{"formula": "amorphous oxide with a metal composition of In:Ga:Zn = 1:1:2", "case": "In atom (bonded to 5 O; to 6 O without the defect; 3.66 Å from the defect) at an O vacancy (charge +2; the missing O was bonded to 2 In and 2 Zn; nearest metals Zn at 2.1 Å, In at 2.1 Å, In at 2.5 Å, Zn at 2.7 Å and Zn at 3.3 Å)", "xc": "r2SCAN", "remark": "not checked against measurements; a learned potential made the glass; without the cell's charged background, about 0.2 eV higher per unit of positive charge; with the core hole its sign may differ", "ΔE_B(In 1s, initial state) with respect to the pristine-film In average [eV]": 0.28, "initial-state chemical shift of the In 1s XPS binding energy from the same atom's defect-free value [eV]": 0.29}
{"formula": "Hf2Si2O5N2 (amorphous)", "case": "reaction Hf-N + H2O → Hf-OH + H-N of one molecule with one Hf-N bond, at one 2.17 Å bond picked as typical, with the attacked Hf bonded to 3 N and 5 O, and the leaving N to 1 Si and 3 Hf at angles of 90°, 109° and 125° to the bond", "xc": "PBE0-D3(BJ) on r2SCAN+rVV10 geometries", "remark": "the same calculation in r2SCAN+rVV10 missed its lab check on reaction energies; a learned potential made the glass; other bonds change too; the search is unsure in glasses with a metal; the attacked bond doesn't fully break", "reaction energy relative to the gas-phase molecule and the pristine glass (negative = exothermic) [eV]": 0.40}